## oxygen vacancy occupied by one hydrogen atom in amorphous InGaZnO4 (quench rate 3 K/ps), charge +1, with H bonded to Zn at 1.69 Å, In at 2.00 Å, and 2.72 Å from the nearest O
r²SCAN results
remark: a learned potential made the glass; this method's wavenumbers just missed their lab check
highest harmonic wavenumber of H: 1368 cm-1
Bader charge of H: -0.44 e

## dimolybdenum nitride (Mo2N) [I41/amd], manganese at the nitrogen position (MnN), rich limits set by the pure elements or spontaneous vacancies, ignoring other compounds
optB86b-vdW on r2SCAN geometries results
remark: not checked against measurements; the host's order may not be its lowest; the perfect host can distort, which makes this less sure
solution energy (Mo-rich, Mn from bulk Mn): 3.97 eV
solution energy (N-rich, Mn from bulk Mn): 4.48 eV

## gaseous AlHF2, 10 Pa in 100 Pa of N2
unimolecular rate theory on r2SCAN-D4//PBE0-D3(BJ) results
remark: the same calculation in ωB97M-V missed its lab check on main-group rates
log10 of the total one-step unimolecular decomposition rate in s⁻¹ (100 °C): -29.5
log10 of the total one-step unimolecular decomposition rate in s⁻¹ (200 °C): -20.8
log10 of the total one-step unimolecular decomposition rate in s⁻¹ (300 °C): -15.2
log10 of the total one-step unimolecular decomposition rate in s⁻¹ (400 °C): -11.3

## hydroxylated anatase TiO2(001), with 4.7 terminal OH per nm², C atom (in C9H21O3Ti; bonded to 3 H and C; one of 6 alike) of the adsorbed product of the step O-H* + Ti(OiPr)4 → O-Ti(OiPr)3* + iPrOH, coverage 0.78 per nm²
r2SCAN ΔSCF on r2SCAN+rVV10 geometries results
remark: its lab check passed, but had no case like this; the real surface's full reconstruction is left out; the product may have lower forms
core-level C 1s binding energy (from the vacuum level of the adsorbate-free surface, calibrated to one measured line): 289.76 eV